Calculated properties

With rev-vdW-DF2//r2SCAN+rVV10, we obtain for the reaction SiMe3(NMe2) → SiMe3* + NMe2* (SiMe3(NMe2) = (dimethylamino)trimethylsilane) on Mo(110) with a (2×1) overlayer of 0.5 ML O in threefold hollow sites (1.12 nm² supercell) (remark: not checked against measurements) a reaction energy with the products still adsorbed, referenced to the separated reactants of -1.45 eV.
With LAK + defect scattering theory, we obtain for a fluorine interstitial defect in Rh [Fm-3m] a dρ_0/dc (c → 0) of 4.03 μΩ cm per at.%.